Computed values

ωB97M-V//ωB97X-D3(BJ) predicts that the gas-phase dissociation GeCl2(OH)2⁻ → GeCl2(OH) + OH⁻ (remark: not checked against measurements) has a dissociation energy at 0 K of 3.87 eV.
PBEsol (partly with r2SCAN force constants) + T-matrix and Boltzmann transport gives Mg at the In position (Mg_{In}) in wurtzite InN (N_defect = 1e20 cm^-3, charge state -1, free-carrier scattering omitted) (remark: the same calculation in r2SCAN missed its lab check on dopants that give free carriers; the host's gap nearly or wholly closes in this functional) an average inverse relaxation time for phonon-defect scattering at 0.5 THz (mass term only) of 0.013 ns⁻¹, an average inverse relaxation time for phonon-defect scattering at 1 THz (mass term only) of 0.19 ns⁻¹, an average inverse relaxation time for phonon-defect scattering at 1.5 THz (mass term only) of 0.90 ns⁻¹, an average inverse relaxation time for phonon-defect scattering at 2 THz (mass term only) of 2.6 ns⁻¹, an average inverse relaxation time for phonon-defect scattering at 3 THz (mass term only) of 21 ns⁻¹ and an average inverse relaxation time for phonon-defect scattering at 4 THz (mass term only) of 51 ns⁻¹.
r2SCAN-D4//ωB97X-D3(BJ) gives the gas-phase dissociative electron attachment e⁻ + InMe2(iPr) → InMe2⁻ + iPr (remark: not checked against measurements) a 0 K thermochemical threshold energy of 0.78 eV.
r2SCAN+rVV10//rev-vdW-DF2 gives the reaction Ti(Cp)* → Ti* + (Cp)* on Si-terminated TiSi(210) (axes b < c < a) (remark: this method puts whole depositions too far uphill) a Δ_rE for separately adsorbed species of 1.70 eV.
r2SCAN ΔSCF on r2SCAN+rVV10 geometries gives a surface Hf atom (bonded to 6 O; 0.8 Å below the adsorbate-free surface's top heavy atom) beside reacted HF (split into F (on Hf) and H (on O)) on clean monoclinic HfO2(001) slab (adsorbed at a surface density of 0.95 × 10¹⁴ per cm²) (remark: its lab check passed, but had no case like this; the surface is metastable, as it has a lower form; its calibration, in a metal, may not carry over; other products may be lower; less sure for a transition metal in a compound) a Hf 4f7/2 core-electron binding energy (CEBE) from the adsorbate-free substrate's vacuum level on a scale anchored to one measured line of 22.20 eV.
r2SCAN ΔSCF on r2SCAN+rVV10 geometries gives an F atom (in F5Mo; bonded to Mo; accepting an H bond from O; one of 4 alike) of the adsorbed product of the step O-H* + MoF6 → O-MoF5* + HF on hydroxylated α-Al2O3(0001) surface with 15.3 bridging OH groups per nm² (adsorbed at a surface density of 0.73 × 10¹⁴ per cm²) (remark: its lab check passed, but had no case like this; the product may have lower forms; less sure, as electrons probably drifted into a level that the hole pulls down) a F 1s core-electron binding energy (CEBE) from the adsorbate-free substrate's vacuum level on a scale anchored to one measured line of 689.87 eV.
LAK on r2SCAN geometries gives an O atom (bonded to 3 Ga; 2.70 Å from the defect) at interstitial H (charge -1; as a hydroxyl; nearest metals Zn at 2.2 Å, Ga at 2.2 Å, Ga at 2.6 Å, Zn at 2.8 Å and In at 3.1 Å) in amorphous InGaZnO4 (remark: such values missed their lab check; a learned potential made the glass; metals trap two of the electrons, and in HSE06 such forms are almost never as stable as charge +1; includes a lasting rearrangement of the glass) a C_Q(¹⁷O) of 5.11 MHz.
HSE06 gives orthorhombic MgNiGe [Pnma, no. 62] (remark: not checked against measurements) a product of bulk resistivity and electron mean free path for current along a, with constant mean free path of 20.6 ×10⁻¹⁶ Ω m², a product of bulk resistivity and electron mean free path for current along b, with constant mean free path of 10.4 ×10⁻¹⁶ Ω m², a product of bulk resistivity and electron mean free path for current along c, with constant mean free path of 15.1 ×10⁻¹⁶ Ω m² and a direction-averaged ρ₀λ product (constant mean free path approximation) of 14.2 ×10⁻¹⁶ Ω m².
r2SCAN gives an O atom (bonded to 1 In, 1 Ga and 1 Zn; 3.79 Å from the defect) at an O vacancy holding one H (charge -1; as H on metal; the missing O was bonded to 2 In, 1 Ga and 1 Zn; nearest metals In at 1.5 Å, In at 1.8 Å, In at 2.6 Å, In at 2.8 Å and Ga at 3.4 Å) in amorphous oxide with a metal composition of In:Ga:Zn = 2:3:1 (remark: not checked against measurements; a learned potential made the glass; metals trap two of the electrons, and in HSE06 such forms are almost never as stable as charge +1; without the cell's charged background, about 0.2 eV higher per unit of positive charge; with the core hole its sign may differ) an O 1s binding energy shift in the initial-state approximation, relative to the O mean in the pristine film of -0.98 eV and an O 1s binding energy shift in the initial-state approximation, relative to the same atom without the defect of 0.05 eV.
CCSD(T)//ωB97X-D3(BJ) gives the fragmentation of GeO into germanium and oxygen atoms in the vapor phase (remark: not checked against measurements; an atom's spin-orbit lowering may be too small) a bond dissociation energy at 0 K of 6.79 eV.
scalar-relativistic MP2 gives an isolated P⁰–Cr⁰ atom pair (lowest-energy state found, with respect to the isolated atoms) (remark: not checked against measurements; less sure, as one determinant describes the pair poorly) a pair interaction energy at an interatomic distance of 1.1 Å of 39.56 eV.
HISS predicts that an N dangling bond (backed by three Ga) near the interface of Al2O3 on Al0.25Ga0.75N(0001) (1.0 Å into the Al0.25Ga0.75N from interface 2, the N face, (000-1), of Al0.25Ga0.75N against Al2O3, total charge 0, reaction: N• + H2 → N-H + H) (remark: one path at one site in one model; a doubtful saddle; no saddle lies above both ends; not checked against measurements) has an apparent reaction barrier measured from the isolated neutral dangling bond and gaseous H2 of 0.52 eV.
ωB97M-V//ωB97X-D3(BJ) gives the gas-phase dissociation PbOCl⁺ (rearranged) → PbCl + O⁺ (remark: not checked against measurements) a dissociation energy at 0 K of 8.08 eV.
r2SCAN + Landauer transport gives Mo solute at the (10-11)[1-210] STGB in hcp Ru (substitutional solute on the Ru site, 1.52 atoms nm⁻²) (remark: this method missed its lab check on pure metals' clean boundaries; may not be converged) a RA_doped − RA_clean of 0.033 fΩ m², an AR of 0.317 fΩ m², an average reflection probability R of 34.0 % and a specific Landauer conductance (per unit area) of 1.072 ×10¹⁵ S/m².
transition-state theory on optB88-vdW//r2SCAN+rVV10 gives the reaction [C4H9S]* + Ru(tmm)(CO)3 → [C4H9S]Ru(tmm)(CO)2* + CO (Ru(tmm)(CO)3 = tricarbonyl(trimethylenemethane)ruthenium) at a full inhibitor layer of diethyl sulfide (bound by Et2S → C4H9S* + ½ H2; 2.7 per nm²) on bare Cu(111) (1.48 nm² cell, gas at 10 Pa) (remark: not checked against measurements; an unconfirmed saddle; the separated products may be too high; with estimated vibrations) a log10 of the site-normalized net reaction rate in s⁻¹ at 150 °C, with competing channels neglected of -13.2, a log10 of the site-normalized net reaction rate in s⁻¹ at 250 °C, with competing channels neglected of -10.8 and a log10 of the site-normalized net reaction rate in s⁻¹ at 350 °C, with competing channels neglected of -9.2.
rev-vdW-DF2 gives the reaction O3* → O2* + O* on Ir(111) precovered with 5.8 O per nm² (1.03 nm² cell) (remark: this method missed its lab check on clean surfaces' barriers; no saddle was found on the path) a proposed-path E_max relative to infinitely separated product adsorbates of 1.77 eV and a top of the proposed energy profile, with the gas-phase reactant as the zero of energy of -2.46 eV.
HSE06 on r2SCAN geometries gives P-4m2 Si3Ge with 3.8×10²⁰ B atoms/cm³ occupying 3.12% of the Ge positions (ordered alloy, periodic dopants in charge state q = 0, undoped lattice parameters from r2SCAN, w/o SOC) (remark: not checked against measurements) a folding-corrected band slope dE/dk at the Fermi surface relative to the undoped band's of 1, an unfolded-band spectral weight at k_F of 99 %, a B contribution to the band at the Fermi level of 1.0 % and a band weight on replaced host atom (undoped, at FS) of 1.1 %.
r2SCAN-D4/SMD//B3LYP-D4 gives the aqueous reaction in which a water molecule, assisted by HF, cleaves the Si-Br bond of SiH3-Br (3 additional explicit H₂O, etchant at 1 mol L⁻¹, associative reaction path) (remark: this method missed its lab check; rough, as its top isn't a saddle) a Gibbs free energy barrier at 25 °C (largest rise from the reactants or any preceding minimum, including off-path minima) of 39.2 kJ mol⁻¹ and a log10 of the pseudo-first-order Eyring rate constant per bond in s⁻¹ at 25 °C and 1 mol/L etchant of 5.9.
transition-state theory on rev-vdW-DF2//r2SCAN+rVV10 predicts that MoCl5 adsorbed on a full inhibitor layer of methanethiol (bound by MeSH → CH3S* + ½ H2; 8.1 per nm²) on bare tungsten(110) (1.48 nm² periodic slab, gas held at 10 Pa) (remark: not checked against measurements; each molecule is taken to wait as the bound ion; the adsorbed precursor is ionized, so this holds only at about one per cell; with estimated vibrations) has a log10(θ) at adsorption-desorption equilibrium for the intact molecule, 400 °C, reactions ignored of -0.3.
r2SCAN predicts that Ir_Ta substitutional defect in amorphous Ta4N (mean of the per-site values) (remark: not checked against measurements; a learned potential made the glass; sites were chosen for an easy hop of the host's atom) has a binding energy of the solute–V_Ta pair at neighbouring sites (positive = bound) of -0.08 eV, a migration energy for exchange with a neighbouring Ta vacancy of 1.85 eV and a ΔE_a vs Ta self-diffusion, vacancy hop (barrier difference − binding) of 1.02 eV.
rev-vdW-DF2 on r2SCAN+rVV10 geometries gives the reaction Si-N + HF → Si-F + H-N of one molecule with one Si-N bond in amorphous SiOCN with 11% H (modelled as Si40O40N18C10H14) (at one 1.73 Å bond picked for a low transition state, with the attacked Si bonded to 3 O and 1 N, and the leaving N to 1 H and 2 Si at angles of 116° and 116° to the bond) (remark: barely checked against measurements; the glass is a bond-switching model; probably about 0.2 eV too low, to judge by coupled cluster on molecules; the highest of 2 saddles) a ΔE‡ (relative to the separated gas molecule and glass) of -0.09 eV and an activation energy relative to the molecule's lowest-energy state next to the bond of 0.66 eV.
r2SCAN+rVV10 predicts that the ligand transfer O* + NbF5 → O-NbF4* + F*, which hands F to a top Mg atom (originally bonded to 5 O) on bare MgO(100) (1.41 nm² cell) (remark: the saddle may be that of another motion) has a Bader atomic charge of the reacting magnesium atom in the transition-state structure of 1.76 e, a Bader atomic charge of the reacting oxygen atom in the transition-state structure of -1.43 e, a Bader atomic charge of the reacting niobium atom in the transition-state structure of 3.00 e and a Bader atomic charge of the reacting fluorine atom in the transition-state structure of -0.91 e.
PBEsol + transition-state theory with r2SCAN vibrations gives the Ni adatom on Ni/Si-terminated δ-Ni2Si(001) (bulk-truncated surface, most stable termination) (remark: the same calculation in r2SCAN missed its lab check on pure metals' adatoms; this ideal face wouldn't be stable in equilibrium) a log₁₀(D_∥ / cm² s⁻¹) of the defect at 300 °C, parallel to [010] of -8.1.
ωB97M-V//r2SCAN+rVV10 predicts that the reaction aniline → C6H6N(CH3)* + H* (in which the surface's O-C bond parts, with what it took from the surface in brackets) on (101) face of α-cristobalite (SiO2) bearing 4.9 OCH3 groups per square nanometer (1.63 nm² supercell) (remark: not checked against measurements; a product has no bond to the surface, and might desorb) has a reaction energy before product desorption, relative to the separated reactants of -1.08 eV.
HSE06 gives a Si-on-N antisite (Si_{N}) in beta-Si3N4 (charge +2, spin 1/2, on the N site with 3 Si at a mean 1.73 Å, about C1 symmetry, nucleus: Si with 3 N at 1.69 to 1.72 Å and 1 Si at 2.21 Å, 2.21 Å from the atom with the most spin) an atomic spin population (Voronoi partitioning) of 0.028 electrons, an integrated s spin density inside the atomic PAW sphere of 0.002 electrons, a local p-channel spin population (PAW-sphere projection) of 0.009 electrons and an atomic d spin population ρ_d (PAW sphere) of 0.005 electrons.
rev-vdW-DF2 gives CH2CHCH adsorbed on the Rh(211) surface a net charge of the adsorbed species by Bader analysis of -0.24 e, a work function change upon adsorption at one adsorbate per 1.07 nm² of -0.41 eV and a maximum harmonic vibrational wavenumber of the adsorbate of 3012 cm⁻¹.
scalar-relativistic r2SCAN predicts that an isolated Mn⁰–Re⁰ atom pair (lowest-energy state found, with respect to the isolated atoms) (remark: not checked against measurements; lacks spin-orbit coupling, which matters here) has a pair interaction energy at an interatomic distance of 1 Å of 126.4 eV, a pair interaction energy at an interatomic distance of 1.1 Å of 73.59 eV, a pair interaction energy at an interatomic distance of 1.2 Å of 41.96 eV, a pair interaction energy at an interatomic distance of 1.3 Å of 23.11 eV, a pair interaction energy at an interatomic distance of 1.4 Å of 12.13 eV and a pair interaction energy at an interatomic distance of 1.5 Å of 5.936 eV.
LAK on r2SCAN geometries predicts that a Zn atom (neighbours O at 1.86, 1.87 and 2.02 Å; nearest metal Zn at 2.79 Å; 1.94 Å from the defect) at an O vacancy (charge +1; the missing O was bonded to 1 Ga and 2 Zn; nearest metals Ga at 1.6 Å, Zn at 1.9 Å, Zn at 1.9 Å, Zn at 3.4 Å and Zn at 3.5 Å) in a-Ga-Zn-O (cation ratio Ga:Zn = 1:1) (remark: not checked against measurements; a learned potential made the glass; the isotropic part lacks core polarization; this form is never the stable one in HSE06) has an isotropic HFCC of ⁶⁷Zn of 29.2 MHz, a smallest-magnitude principal component of the zinc-67 hyperfine interaction of 21.2 MHz, a zinc-67 principal hyperfine parameter A of intermediate magnitude of 26.3 MHz and a ⁶⁷Zn hyperfine principal value (largest in magnitude) of 40.0 MHz.
HSE06-D3//r2SCAN+rVV10 gives 1,3-dimethylimidazol-2-ylidene adsorbed on hydroxylated anatase TiO2(001), with 4.7 terminal OH per nm² (coverage 0.78 per nm², reacted: C5H9N2 (with H from the surface, unbound)) (remark: not checked against measurements; the real surface's reconstruction is left out; other products may be lower) a reaction energy for chemisorption from the gas, with reaction at the surface (negative = exothermic) of -2.28 eV.
r2SCAN+rVV10 gives the 180° domain wall on the (31-40) plane in wurtzite BeO (IDB* wall with one kink per 3.5 unit cells, moving by kink propagation, -2% biaxial strain in the basal plane) (remark: not checked against measurements) a σ_DW of 276.4 mJ/m², a domain-wall migration barrier per unit area of 162.5 mJ/m², a field needed to eliminate the energy barrier to moving the whole wall at 0 K of 36 MV/cm and a domain-to-domain polarization change, ΔP of 261.2 μC/cm2.
rev-vdW-DF2 gives Mo((CH3)3CN)(N(CH3)2) adsorbed on Mo(110) (remark: this method missed its lab check) a ΔE_f [Mo(s), CH4(g), NH3(g), H2(g) reference] of 2.55 eV.
ωB97M-V/SMD//B3LYP-D4 gives the conversion of H3PO4 and Si(OH)(SiH3)3 to Si(OH)(SiH3)2(OP(O)(OH)2) and SiH4 in aqueous medium (undissociated solutes at 1 mol L⁻¹ in pure water, no explicit solvent molecules) (remark: checked against only a few measurements) a reaction Gibbs energy Δ_rG at 25 °C of -96.2 kJ mol⁻¹ and a Δ_rE (electronic) of -98.9 kJ mol⁻¹.